Calculated properties

CoC4N2H4Cl2, N(C)^{×} center in a sheet, 26-atom simulation cell; HSEsol; total magnetic moment per cell: 7 Bohr magnetons; largest atomic spin magnetic moment: 2.670 Bohr magnetons
hexagonal NiCrP (P-62m), S(P) center (9-fold site), 1/9 substitution; HISS; total magnetic moment per cell: 28.07 Bohr magnetons; largest atomic spin magnetic moment: 3.516 Bohr magnetons
rhombohedral SnRaF6 (R-3), V(F)^{×} center, 24-atom simulation cell; GGA-PBEsol; total magnetic moment per cell: 1 Bohr magnetons
rhombohedral Al3Ga5N8 (R3m), Eu(Al) center (site 2 of 3), 11.1% Eu doping; r²SCAN; total magnetic moment per cell: 6 Bohr magnetons; largest atomic spin magnetic moment: 6.045 Bohr magnetons
trigonal Sn5S8Se2 (P-3m1), As(S) center (site 3 of 4), 1/24 substitution; rVV10 (remark: doubtful); total magnetic moment per cell: 0.196 Bohr magnetons; largest atomic spin magnetic moment: 0.049 Bohr magnetons
trigonal Sn4VS3Se7 (P3m1), Bi(Sn) center (site 2 of 4), 1/12 substitution; r2SCAN+D3(BJ) (remark: doubtful: the cells may differ in a second way, such as a distortion that only some of them made, so their differences needn't come from the stated change); total magnetic moment per cell: 3.263 Bohr magnetons
zircon (ZrSiO4), vanadium substituting for Zr, 1/8 substitution; r²SCAN; total magnetic moment per cell: 1 Bohr magnetons; largest atomic spin magnetic moment: 0.971 Bohr magnetons
Na2BeGeSe4 (I-4), neutral Se-on-Na antisite (site 2 of 2), 32-atom cell; RS-DDH (remark: doubtful); total magnetic moment per cell: 1 Bohr magnetons; largest atomic spin magnetic moment: 0.381 Bohr magnetons
MgCd2ZnTe4 (Pmm2), neutral Mg vacancy, 32-atom cell; vdW-DF2 (remark: doubtful: the moment doesn't fit the electron count, so bands are partly filled on this k-mesh); total magnetic moment per cell: 0.575 Bohr magnetons; largest atomic spin magnetic moment: 0.095 Bohr magnetons
ilmenite magnesium titanate, Mn(Ti) center, 1/14 substitution; TM; total magnetic moment per cell: 3.003 Bohr magnetons; largest atomic spin magnetic moment: 2.685 Bohr magnetons
tetragonal ZnMg5O6 (P4/mmm), Ag(Zn) center, 1/4 substitution; HSE06 (remark: doubtful); total magnetic moment per cell: 0.000 Bohr magnetons; largest atomic spin magnetic moment: 0.000 Bohr magnetons
tetragonal RuCaO4 (I41), O(i)^{×} center, 24-atom simulation cell; PBEsol+U; total magnetic moment per cell: 0.097 Bohr magnetons; largest atomic spin magnetic moment: 0.943 Bohr magnetons
rhombohedral Ga6N5P (R3), V(N)^{×} center (site 3 of 3), 24-atom simulation cell; r2SCAN+D3(BJ)-ATM; total magnetic moment per cell: 1 Bohr magnetons; largest atomic spin magnetic moment: 0.111 Bohr magnetons
trigonal NaKTeBr6 (P312), K(i)^{×} center, 27-atom simulation cell; GGA-PBEsol (remark: doubtful); total magnetic moment per cell: 0.259 Bohr magnetons; largest atomic spin magnetic moment: 0.033 Bohr magnetons
triclinic Nb4VO12 (P1), Hf(Nb) center (site 2 of 4), 1/8 substitution; MS-B86bl; total magnetic moment per cell: 0.998 Bohr magnetons; largest atomic spin magnetic moment: 0.968 Bohr magnetons
rhombohedral InYNa2I6 (R3), Hg(Na) center (site 2 of 2), 1/6 substitution; r²SCAN; total magnetic moment per cell: 1 Bohr magnetons; largest atomic spin magnetic moment: 0.416 Bohr magnetons